Simulation summary

- rhombohedral RbTbSe2 (R-3m, #166), on the r2SCAN+rVV10 structure: LAK (remark: 4f levels left out) calculated Eg (direct) 3.16 eV
- defect chalcopyrite CdGa2S4 (I-4, #82): HSEsol calculated Eg (direct) 3.30 eV; vs observed: smallest direct gap = 3.25 eV (thiogallate, 300 K, forbidden transition, optical)
- wurtzite-derived BeSiN2: r2SCAN+D4 calculated Eg (direct) 5.95 eV
- orthorhombic NaBaP3O9 (P2_12_12_1, #19): HSEsol calculated Eg (direct) 7.49 eV